r2SCAN with half a core hole predicts that an O atom (neighbours Ga at 1.97 Å (which has 4 O), Ga at 1.99 Å (4 O), Ga at 2.02 Å (4 O), Zn at 2.20 Å (5 O); 2.43 Å from the defect) at an O vacancy (charge +2; the missing O was bonded to 1 Ga and 2 Zn; nearest metals Zn at 1.9 Å, Ga at 2.1 Å, Zn at 2.6 Å, Zn at 2.8 Å and Zn at 3.3 Å) in amorphous InGaZnO4 (a-InGaZnO4) (remark: such values missed their lab check; a learned potential made the glass) has an O K-edge NEXAFS onset shift referenced to the same atom without the defect of 0.29 eV and a shift in the center of gravity of the O K-edge absorption relative to the same atom without the defect of -0.14 eV.